Task: estimate the r2SCAN on HSE06 geometries result for a Pd dopant on a Ga site (Pd$_{\mathrm{Ga}}$) in alpha-gallium nitride (charge state +1, S = 1, approximately C_3v symmetry).
Answer: net spin on all the Ga atoms 0.04 electrons, net spin on all the N atoms 1.14 electrons and net spin on all the Pd atoms 0.81 electrons

Task: estimate the PBEsol on HSE06 geometries result for a N dopant on an O site neighboring a N dopant on an O site (N$_{\mathrm{O}}$–N$_{\mathrm{O}}$) in IGZO (space group P2/m) (Ga and Zn ordered in rows, charge +1, spin 1/2, on the O site with 2 Ga and 2 Zn at a mean 1.99 Å and the O site with 2 Ga and 2 Zn at a mean 1.99 Å, about C2h symmetry).
Answer: net spin on all the Ga atoms 0.01 electrons, net spin on all the In atoms 0.00 electrons, net spin on all the N atoms 0.76 electrons, net spin on all the O atoms 0.11 electrons and net spin on all the Zn atoms 0.12 electrons

Q: What does PBEsol on HSE06 geometries give for a Ti dopant on a Ga site neighboring a Li dopant on a Ga site (Ti$_{\mathrm{Ga}}$–Li$_{\mathrm{Ga}}$) in beta-gallium oxide (q = 0, S = 1/2, 4-fold and 6-fold coordinated Ga sites with mean O–Ga distances of 1.84 and 2.00 Å, approximate C1 symmetry)?
A: The net spin on all the Ga atoms is -0.02 electrons, the net spin on all the Li atoms is 0.00 electrons, the net spin on all the O atoms is 1.02 electrons and the net spin on all the Ti atoms is 0.00 electrons.

Q: What does PBEsol on HSE06 geometries give for a Ti dopant on a Ga site (Ti$_{\mathrm{Ga}}$) in zinc-blende gallium phosphide (space group F$\bar{4}$3m) (net charge -1, total spin 1, approximate point group Td)?
A: The net spin on all the Ga atoms is 0.29 electrons, the net spin on all the P atoms is 0.34 electrons and the net spin on all the Ti atoms is 1.37 electrons.

Task: estimate the r2SCAN on HSE06 geometries result for Ga on Ge's site next to a vacancy of Ge in diamond-cubic Ge (space group Fd-3m) (at the measured lattice, charge 0, spin 1/2, about Cs symmetry) (remark: sensitive to the k-mesh).
Answer: net spin on all the Ga atoms 0.00 electrons and net spin on all the Ge atoms 1.00 electrons

Q: What does DD-PBE0 on HSE06 geometries give for a Sb dopant on a Sn site neighboring a Ga dopant on a Sn site (Sb$_{\mathrm{Sn}}$–Ga$_{\mathrm{Sn}}$) in cassiterite (tin dioxide) (charge state +1, total spin 1/2, point group approx. Cs)?
A: The net spin on all the Ga atoms is -0.01 electrons, the net spin on all the O atoms is 1.02 electrons, the net spin on all the Sb atoms is 0.00 electrons and the net spin on all the Sn atoms is -0.01 electrons.

Q: What does HSE06 give for Ga on Mg's site next to N on O's site in MgO (space group Fm-3m) (charge -1, spin 1/2, about C4v symmetry) (remark: this charge is never the stable one)?
A: The net spin on all the Ga atoms is 0.40 electrons, the net spin on all the Mg atoms is 0.10 electrons, the net spin on all the N atoms is 0.07 electrons and the net spin on all the O atoms is 0.43 electrons.